Simulation summary

Cu2CdSiSe4 in I-42m, temperature: 300, bands: hse06, carriers: holes, doping: 19 | phonons at Γ and the response to a field (r2SCAN) | static permittivity, as AMSET was given it 11.2 | polar phonon's effective energy 22 meV
monoclinic K$_2$TlGdI$_6$ in C2, no. 5 | r2SCAN+rVV10 | lowest optical vibration at Γ 12 cm⁻¹
triclinic V$_{13}$Re$_2$ (-211) surface in P-1, no. 2 | r2SCAN | work function 4.76 eV
rhombohedral NaCa$_2$N in R3m, no. 160 | r2SCAN | root-mean-square Fermi velocity 6.74 10⁵ m/s | plasma frequency along a 4.50 eV | plasma frequency along b 4.50 eV | plasma frequency along c 1.06 eV
trigonal Se | a fit to the RPA's screening (on r2SCAN's bands) | inverse range of the screening 1.19 Å⁻¹
trigonal Hg$_3$P$_8$ in P-3m1, no. 164 | HSE06 with spin-orbit coupling | computed band gap 1.33 eV
TbAlH6 in R-3 | r2SCAN | formation energy -0.37 eV per atom
rhombohedral PrHoTe$_2$ in R3m, no. 160 | r2SCAN+rVV10 | volume 30.6 Å³ per atom